Simulation summary

gas-phase protolysis Mo((CH3)3CN)2Cl2 + HCOOH → Mo((CH3)3CN)2(HCOO)Cl + HCl by transition-state theory with Eckart tunneling on ωB97M-V//ωB97X-D3(BJ) (remark: this method missed its lab check on rates; a lower saddle may exist) → log10 of the rate constant in cm³ molecule⁻¹ s⁻¹ (100 °C, high-pressure limit) -18.7, log10 of the rate constant in cm³ molecule⁻¹ s⁻¹ (200 °C, high-pressure limit) -18.0, log10 of the rate constant in cm³ molecule⁻¹ s⁻¹ (300 °C, high-pressure limit) -17.4, log10 of the rate constant in cm³ molecule⁻¹ s⁻¹ (400 °C, high-pressure limit) -17.0
gas-phase ligand exchange Ti(N(CH3)2)3Cp + Al(CH3)3 → Ti(N(CH3)2)2(CH3)Cp + Al(N(CH3)2)(CH3)2 by transition-state theory with Eckart tunneling on r2SCAN-D4//ωB97X-D3(BJ) (remark: not checked against measurements; overstated, as the saddle lies below the reactants) → log10 of the rate constant in cm³ molecule⁻¹ s⁻¹ (100 °C, high-pressure limit) -18.7, log10 of the rate constant in cm³ molecule⁻¹ s⁻¹ (200 °C, high-pressure limit) -18.5, log10 of the rate constant in cm³ molecule⁻¹ s⁻¹ (300 °C, high-pressure limit) -18.3, log10 of the rate constant in cm³ molecule⁻¹ s⁻¹ (400 °C, high-pressure limit) -18.1